DFT results

Crystal  Symmetry  Functional  Remark  Result
hexagonal tripotassium arsenide  -  GGA-PBEsol  without LO-TO splitting  highest optical phonon frequency at Γ 140 1/cm
Mg<sub>5</sub>OTe<sub>4</sub>  I-4m2, #119  r2SCAN+D3(BJ)  doubtful  hole effective mass m<sub>h</sub>* harmonically averaged over directions 0.654 m₀